| crystal | case | functional | remark | log10 of the rate constant from the adsorbed state in s⁻¹ at 250 °C |
|---|---|---|---|---|
| methyl-functionalized amorphous SiO$_{2}$ (model of SiOCH) with 2.8 Si-CH$_{3}$/nm² and 1.4 OH/nm² | reaction benzaldehyde → C7H6O(CH3)* (in which the surface's Si-C bond parts, with what it took from the surface in brackets), A = 1.45 nm², P = 10 Pa | transition-state theory on optB88-vdW//r2SCAN+rVV10 | r2SCAN+rVV10 missed its lab check on sticking probabilities; a lower, reacted state exists; one patch of a glass that a learned potential made; the slab may have a lower form; with estimated vibrations | -17.1 |